Computed values

| Crystal | Space group | System | Theory | Remark | Result |
|---|---|---|---|---|---|
| Co$_3$CuAl$_2$ | P4mm | +3% (001) biaxial strain, out-of-plane dimension fixed | OFR2 | - | net magnetization 0.46 μB/atom |
| F | P6$_3$/m | P = 4 GPa | r2SCAN+D3(BJ) | without LO-TO splitting | ω$_{max}$(Γ) 1042 1/cm |
| TaPt$_6$Si$_4$ | P$\bar{6}$m2 | - | optB88-vdW | - | enthalpy of formation -0.46 eV per atom |
| MgZnSn$_2$O$_6$ | R3 | - | MACE-MPA-0 (machine-learned potential) | - | bulk modulus B 147 GPa |